DFT results

near-interface oxygen vacancy in a-SiO₂/a-InGaZnO₄, structural model 2 (distance to interface 2 = 0.5 Å, in a-InGaZnO₄, nearest neighbors 2 × In, 1 × Si) was studied in HSE06 (remark: one site in one model; shallow levels aren't counted; the defect moves or rebonds away from this site; a lower structure may be missing), where its stable charge across the gap of amorphous InGaZnO4 equals 2 e.